{"compound": "tetragonal Mg4TeSe2S", "space_group": "P-4m2, tetragonal", "method": "r²SCAN+rVV10", "in-plane (ab) electron effective mass [m₀]": 0.25, "electron m* (∥ c) [m₀]": 0.24}